DFT results

Calculations on LaBiO4 (space group C2/c) with r²SCAN yield a net moment of 0.00 μB/atom.